First-principles data

Pb3Bi2Te6 (R-3m)
functional: DFT-LDA
formation energy from the elements: -0.30 eV per atom

AuCd2Ga (#160)
functional: r²SCAN
formation energy from the elements: -0.03 eV per atom

NaRuF6 (#149)
functional: SevenNet-0 (machine-learned potential)
formation energy from the elements: -2.03 eV per atom

Ca3FeCu2O6 (#12)
functional: HSE
formation energy from the elements: -1.93 eV per atom

Hg2SnGeAs4 (#82)
functional: GGA-PBEsol
formation energy from the elements: 0.02 eV per atom

Ga3P2As (C222)
functional: GGA-PBEsol
formation energy from the elements: -0.37 eV per atom

SnZrSiGeO7 (#1)
functional: optB88-vdW
remark: doubtful: it includes the strain energy of another functional's geometry
formation energy from the elements: -2.58 eV per atom

Ag2LaAs2 (P-3m1)
functional: DFT-LDA
formation energy from the elements: -0.57 eV per atom